Simulation summary

Mg6ZnO7 in I4/mmm
functional: DFT (r2SCAN)
lattice parameter a: 2.976 angstrom
lattice parameter c: 29.46 angstrom
ρ_calc: 4.115 g/cc
⟨d_NN⟩: 2.095 angstrom

Si2CN4 in Aea2, +1.2% uniaxial strain along [100]
functional: DFT (r2SCAN)
E_strained − E_unstrained: 0.852 meV per atom
uniaxial stress (+ tensile, − compressive): 1.732 GPa